{"compound": "CoNiCu2", "space_group": "P-6m2", "system": "Fe(Ni) defect, substituted fraction x = 1/9", "method": "PBEsol", "lattice constant a [Å]": 2.463, "lattice constant c [Å]": 8.284, "mean distance from the doped site to its 12 nearest neighbours [Å]": 2.486, "change in volume per atom [%]": 0.292}
{"compound": "In3Al2NP4(010) surface", "space_group": "Cm", "system": "7.8 Å thick layer", "method": "PBEsol", "electron affinity [eV]": 4.05}
{"compound": "YAgCuIn", "space_group": "F-43m", "system": "neutral Cu(Y) defect, 32 atoms/cell", "method": "r2SCAN+D3(BJ)-ATM", "density of states within about 0.4 eV of the Fermi level [states/eV per atom]": 0.372}
{"compound": "FrInO2", "space_group": "I-42d", "system": "neutral In vacancy, 32-atom cell", "method": "SOGGA", "calculated widest gap near the Fermi level [eV]": 1.314, "calculated gap between filled and empty levels [eV]": 0.000}
{"compound": "Sr3CuSn3", "space_group": "P-1", "method": "PBEsol", "density of states within about 0.4 eV of the Fermi level [states/eV per atom]": 0.373}
{"compound": "SrIr2Si2", "space_group": "I4/mmm", "system": "(100) surface, 8.2 Å film", "method": "LDA", "remark": "doubtful: it includes the strain energy of another functional's geometry", "surface energy [J/m2]": 1.84}
{"compound": "In4AlGaP4Sb2", "space_group": "Cm", "method": "PBEsol", "remark": "doubtful: it relaxed to a cell whose proportions differ from the given one's by over 8%", "hole mass (harmonic mean over directions) [m_e]": 0.095, "energy of mixing from In2AlP2Sb and In2GaP2Sb in the Imm2 structure [meV/atom]": 0.290}
{"compound": "RhNiCu2(100) surface", "space_group": "I-4m2", "system": "7.3 Å thick layer", "method": "LDA", "remark": "doubtful", "work function [eV]": 5.11}
{"compound": "AgIn", "space_group": "P6/mmm", "method": "r2SCAN", "lattice constant a [Å]": 5.739, "lattice constant c [Å]": 4.797}
{"compound": "CuZnP2O7", "space_group": "C2", "system": "N(O) defect (site 1 of 4), substituted fraction x = 1/28", "method": "PBEsol", "substitution energy [eV]": 4.20}
{"compound": "In3Ga3AlSb7", "space_group": "Cm", "method": "r2SCANh", "calculated widest gap near the Fermi level [eV]": 0.389, "calculated gap between filled and empty levels [eV]": 0.389}
{"compound": "Mn3Re3Cd2Ge4", "space_group": "Cmmm", "method": "HSE06", "energy of formation [eV/atom]": 0.22}
{"compound": "CoPt3Se8", "space_group": "R-3m", "system": "isolated sheet, layer count 1", "method": "r2SCAN+rVV10", "work function [eV]": 5.81}
{"compound": "ordered Mg0.625Zn0.375", "space_group": "P63/mcm", "system": "neutral He(i) defect, 32 atoms/cell", "method": "PBEsol", "density of states within about 0.4 eV of the Fermi level [states/eV per atom]": 0.336}
{"compound": "Sn3Ge2", "space_group": "C2", "system": "neutral Sn vacancy (site 6 of 6), 30-atom cell", "method": "SCAN", "density of states within about 0.4 eV of the Fermi level [states/eV per atom]": 0.275}
{"compound": "Ba2Ag3Sn5", "space_group": "C222", "method": "r2SCAN", "density of states within about 0.4 eV of the Fermi level [states/eV per atom]": 0.343}
{"compound": "PtNi2Cu3(010) surface", "space_group": "Cm", "system": "5.2 Å thick layer", "method": "vdW-DF-C09", "net moment [μB/atom]": 0.18}
{"compound": "Ir3Co4(11-20) surface", "space_group": "R-3m", "system": "6.6 Å thick layer", "method": "LDA", "net moment [μB/atom]": 1.03}
{"compound": "Pd4Au3", "system": "(001) film, about 10 Å thick ({110} on the underlying cubic axes), with Pt for the outermost Pd", "method": "HSE06", "density of states within about 0.2 eV of the Fermi level [states/eV per atom]": 0.531}
{"compound": "PdZrWSe6", "system": "neutral W(Se) defect (site 6 of 6) in a sheet, 27-atom supercell, elemental reference states", "method": "r2SCAN+SOC", "remark": "doubtful: it includes the strain energy of another functional's geometry", "defect formation energy [eV]": 3.98}
{"compound": "KHSeO3", "space_group": "P-1", "system": "N substituting for O (next to 1 H and 1 Se), 1 in 12", "method": "r2SCAN", "net spin moment of the cell [μB]": 1, "largest spin moment on one atom [μB]": 0.596}
{"compound": "Y2S2Se", "space_group": "Immm", "method": "LDA", "calculated widest gap near the Fermi level [eV]": 1.642, "calculated gap between filled and empty levels [eV]": 1.642}
{"compound": "TaNb2WC4(11-20) surface", "space_group": "R3m", "system": "4.7 Å thick layer", "method": "r2SCAN+SOC", "density of states within about 0.2 eV of the Fermi level [states/eV per atom]": 0.532}
{"compound": "trilead tetraoxide (Pb3O4)", "space_group": "Pbam", "system": "(100) surface, 6.8 Å thick layer", "method": "r2SCAN", "ionization energy [eV]": 6.42}